{"formula": "MgZnSe2", "sg": "R-3m", "xc": "SCAN", "volume [A^3/atom]": 20}
{"formula": "ZrTiO4", "sg": "Cmmm", "case": "+2% uniaxial strain along [100]", "xc": "PET-OMat-S (machine-learned potential)", "volume [A^3/atom]": 12}